DFT results

Ga4C (No. 221) by MACE-MPA-0 (machine-learned potential) → minimum optical phonon frequency ω_min at the Γ point (imaginary modes negative) -71.21 1/cm
Sc2GaBiO6 (No. 8) by PBEsol → calculated density 6.551 g cm⁻³, average nearest-neighbor distance 2.039 Å, lattice parameter a 12.57 Å, lattice constant b 3.187 Å, lattice constant c 6.615 Å, β (conventional cell) 117.3 deg
KFeSe2 (No. 15) by HSE06 → net magnetization 0.00 μ_B/atom
BaSrTi2O6 (No. 38), +1% isotropic strain within the (010) plane by rev-vdW-DF2 → calculated E_gap 2.01 eV; vs measured: Ba0.5Sr0.5TiO3 (alloy, Pm-3m): optical gap = 3.96 eV (film)
Ga5P2As2Sb (No. 160), -2.4% isotropic strain within the (10-10) plane by PBE → out-of-plane strain ε_⊥ for the (10-10) orientation 1.527 %
Zr2Sn3Se10 (No. 12) by PBE+D3(BJ) → V/N 25.2 A^3/atom
PtSb (P63/mmc), on the lattice of PtBi by r2SCAN → average DOS within approximately ±0.2 eV of the Fermi level 0.467 states/eV per atom, average v_F 8.063 10⁵ m/s
Cd6SSe5 (No. 8) by HSE06@PBE → calculated E_gap 1.38 eV